DFT results

| Formula | Case | Theory | Remark | Result |
|---|---|---|---|---|
| wurtzite CoO(0001) with 5.7 bridging OH per nm² (a model of native cobalt oxide) | reaction C3H9OSi* + H2 → C3H10OSi + H* at a full inhibitor layer of (dimethylamino)trimethylsilane (bound by SiMe3(NMe2) + H* → SiC3H9* + C2H7N; 2.8 per nm²), 1.40 nm² surface unit cell, gas-phase pressure of 10 Pa | transition-state theory on HSE06-D3(BJ)//r2SCAN+rVV10 | r2SCAN+rVV10 missed its lab check on layers' densities and losses | log10 of the reverse rate constant in s⁻¹ (250 °C) 11.9; Arrhenius activation energy of desorption of the gaseous product (250 °C) 1.04 eV; log10 of the rate constant of desorption of the gaseous product in s⁻¹ (250 °C) 8.2; log10 of the reaction probability per collision (250 °C) -13.3 |
| distorted bare cubic TaN(100) surface | reaction Mo(C6H6)2 → Mo(C6H6)* + C6H6*, 1.54 nm² surface unit cell, gas-phase pressure of 10 Pa | transition-state theory on optB88-vdW//r2SCAN+rVV10 | r2SCAN+rVV10 missed its lab check on sticking probabilities; a lower, reacted state exists; from a constrained structure, not a true saddle; the ideal slab's distortion is peculiar to this cell; with estimated vibrations | log10 of the reverse rate constant in s⁻¹ (250 °C) -13.1 |